NH-precovered Rh(111) (4.0 NH per nm²) with adsorbed N2, 1.01 nm² cell
functional: rev-vdW-DF2
shortest bond from adsorbate N to surface Rh: 1.92 Å
N-N bond length within the adsorbate: 1.12 Å